First-principles data

crystal, symmetry, system, method, remark, activation energy of diffusion at a fixed vacancy concentration [eV]
TaB₂, P6/mmm, "Re diffusing by the vacancy mechanism, substituting for Ta, as a complex with a vacant Ta site", r²SCAN, this method missed its lab check; the ideal crystal is unstable in this method, 4.91